diindium pentatelluride(I) (Cc, #9)
functional: rVV10
formation energy: -0.19 eV per atom
measured: In2Te5 (phase not stated): formation enthalpy -191.7 kJ/mol